HSE06 run on VPd2Pt (space group P4/mmm), -1.6% biaxial strain parallel to (100) finished: magnetic moment per atom = 0.36 μ_B/atom
OFR2 run on Ni5Ag (space group P4/mmm) finished: magnetic moment per atom = 0.50 μ_B/atom